Formula  Symmetry  Case  expt.  Theory  Electron affinity [eV]
Cd4 O1 S3  Pmn2_1, #31  (100)-oriented surface, outermost layer Cd2OS, subsurface Cd, from the bulk band edges  -  HSE  4.55
Ba2 F2 Mn2 O1 Se2  I4/mmm, #139  (001)-oriented surface, outermost layer a half layer of Se, subsurface Ba, from the bulk band edges  -  HSE  3.19
ordered Cd0.5Zn0.5Te0.5Se0.5  R3m, #160  (01-18)-oriented surface, outermost layer ZnTe, subsurface CdSe, from the bulk band edges  -  HSE  4.10
Cu2CdSiS4  I-42m  (103) surface, ending in Cu over S, from the bulk band edges  -  r²SCAN  3.89
Ba4 Cr2 S9 U1  P321, #150  (10-11)-oriented surface, outermost layer BaS, subsurface Cr, from the bulk band edges  -  r2SCAN+rVV10  3.74
Al1 La1 O3  Imma, #74  (121)-oriented surface, outermost layer 2 O, subsurface O, from the bulk band edges  -  HSE  2.33
O2 Si1  P6_322, #182  (21-30)-oriented surface, outermost layer O, subsurface Si2O, O and O, from the bulk band edges  O2 Si1 (phase not stated): electron affinity = 0.9 eV  HSE  3.36
C4H8Li2O8  P-1, #2  (012)-oriented surface, outermost layer CHO2, subsurface LiC2H3O, from the bulk band edges  -  HSE  1.66
gamma-CuMoO4  -  (01-1)-oriented surface, outermost layer 3 O, subsurface 3 Mo, from the bulk band edges  -  r²SCAN  6.40
Al2 Ga1 P3  Cc, #9  (101)-oriented surface, outermost layer Al2 Ga1 P3, subsurface Al2 Ga1 P3, from the bulk band edges  -  HSE  3.79
cristobalite-like BPO4  -  (112)-oriented surface, outermost layer a half layer of O, subsurface 2 O and BP, from the bulk band edges  -  HSE  1.93
MoSeS  P-3m1  (0001) surface, ending in Se over Mo, from the bulk band edges  -  HSE  3.69